r2SCAN+rVV10 predicts that Hf(C5H5)(NMe2)3 on clean iridium (111) (molecularly adsorbed at 0.98 per nm²) (remark: partly dissociated, with a bond stretched by over 18%) has a work function change on adsorption of -1.92 eV.

rev-vdW-DF2 predicts that atomic chlorine adsorbed on the Al-terminated (110) surface of Al3Ta with 9.3 preadsorbed carbon atoms per nm² (lateral cell area: 1.4 nm²) (remark: the surface itself rearranges; the layer rearranges into a lower form than its reference; the layer has a lower arrangement that the search missed; the search may have missed a lower arrangement of the layer; may include a further rebuilding of the surface) has a work function change on adsorption of -0.05 eV and a highest harmonic wavenumber of the adsorbate of 247 cm-1.